At the r²SCAN+rVV10 level, tetragonal (P42/nmc) Hf0.5Zr0.5O2 co-doped with 6.25 at.% Mg and 6.25 at.% W (cation basis) (stress-free, one quasi-random Hf14Zr14Mg2W2O64 cell) (remark: the tetragonal cell is distorted, and is tetragonal only on average) shows an ECN(W) of 5.1, an average first-shell bond length of W of 1.881 Å, an ECN(O) of 3.1 and an average first-shell bond length of O of 2.100 Å.